Simulation summary

hexagonal InGaO3 (space group P63/mmc); PBE0@PBE; calculated min. direct gap 4.095 eV [experiment: InGaO3 (β-Ga2O3 type, C2/m): band gap = 3.3 eV (approximate)]